Simulation summary

| formula | space group | system | measured | functional | E$_{surf}$ [J m-2] |
|---|---|---|---|---|---|
| zincblende CdO(110) slab | - | 3.6 Å slab | CdO (Fm-3m): mean surface energy = 0.5 J/m² (rough surface enthalpy from heat of dissolution of powder, heat of solution calorimetry) | DFT-PBEsol | 0.73 |
| tetragonal CeRuPO(100) slab | P4/nmm | 8.0 Å slab | - | MACE-MPA-0 (machine-learned potential) | 1.43 |